DFT results

| Compound | Symmetry | Case | Theory | Remark | Result | experiment |
|---|---|---|---|---|---|---|
| Hg3ZnS3Se | P3m1 | on the lattice of Cd3ZnS3Se | PBEsol | without LO-TO splitting | top optical phonon 323 cm-1 | - |
| SnPb2O4 | P1 | +4.5% biaxial strain in the (001) plane | r²SCAN+rVV10 | - | longest distance from Pb to its first shell of neighbours 2.280 Å; strain normal to the (001) plane -4.156 % | - |
| LaCuZn2Al | Imm2 | - | PBEsol | - | volume 18.5 Å³/atom | - |
| trigonal Sc2AlF9 | P-3m1 | under biaxial strain of -2.4% in the (0001) plane | LDA | - | volume 13.9 Å³/atom | - |
| cubic NaAgS | F-43m | - | PBEsol+D3(BJ) | - | bulk modulus 61 GPa | - |
| tetragonal Ag2CuTaTe4 | P-42m | - | vdW-DF2 | - | elastic constant C13 10.42 GPa; elastic constant C33 34.66 GPa; elastic constant C44 8.93 GPa; Poisson's ratio (Hill average) 0.280; longitudinal speed of sound in a polycrystal 2.247 km/s; transverse speed of sound in a polycrystal 1.243 km/s | - |
| RuPt | P4/mmm | +3.6% shear strain between [100] and [001] | vdW-DF3-opt2 | - | calculated band gap 0.00 eV | - |
| AgGeSeS2 | C2/m | +3% biaxial strain in the (001) plane, other dimensions held | rVV10 | - | lowest optical phonon at the zone centre (negative if imaginary) 28.88 cm⁻¹ | - |
| tetragonal Mg3BN3 | P4/mmm | initialized in the P4/mmm phase | RPA@r²SCAN | - | energy of formation -0.97 eV/atom | - |
| wurtzite BP | - | +1.5% equibiaxial strain in (10-10), other strain components zero | TM | - | energy relative to the unstrained cell 7.228 meV/atom; mean in-plane stress, positive in tension 6.678 GPa | - |
| Zn2SiO4-III | - | - | r²SCAN | - | lowest optical phonon at the zone centre (negative if imaginary) 68.08 cm⁻¹; mean electronic relative permittivity 2.998; long-wavelength refractive index (mean over directions) 1.731 | Zn2SiO4 (willemite): refractive index = 1.691 (natural mineral) |
| orthorhombic K2PdS2 | Cmc2_1 | - | HSE06 | - | calculated band gap 2.30 eV | - |